Calculated properties

Within LDA, rock-salt SrO is found to have an a of 5.065 Å. Experiment gives it a = 5.15 Å (rock salt).